First-principles data

Crystal  Case  Theory  Remark  Change in work function on coating [eV]
clean Cu(111)  ordered monolayer of the carboxylic acid C7H6O2 (R-COOH → RCOO* + ½ H2, R = phenyl), 5.21 molecules per nm², 2 per cell  optB88-vdW on rev-vdW-DF2 geometries  this kind of calculation missed its lab check; such changes were mostly too negative; noisy by about 0.05 eV  -1.57